First-principles data

diffusion of germanium atoms along the Σ9 coincidence-site-lattice symmetric tilt boundary (221)[11̄0] in fcc copper
functional: RPBE
remark: the same calculation in r2SCAN missed its lab check
energy of the substitutional Ge above the most stable state of Ge there: 0.00 eV
energy of the pair of substitutional Ge and a vacancy on Cu sites above the most stable state of Ge there: 0.45 eV
energy of the Ge interstitial or interstitialcy above the most stable state of Ge there: 0.84 eV